Calculated properties

DFT (r2SCAN) run on silicon carbide (SiC) (F-43m), substitutional Al on the Si site at the Si-core 90° Shockley partial, Burgers vector 1/6⟨112⟩, line along ⟨110⟩, glide plane (111), core structure: glide set, with the double-period reconstruction, one defect per 12.3 Å of line finished: shortest bond length of Al at the dislocation core in the +1 charge state = 1.90 angstrom, net atomic charge of Al at the dislocation core from Löwdin population analysis, charge state +1 = 0.84 e, lowest-energy site to core center distance (q = +1) = 0.8 angstrom, excess Voronoi volume of its most stable site in the clean dislocation core, for charge state +1 = 11.7 %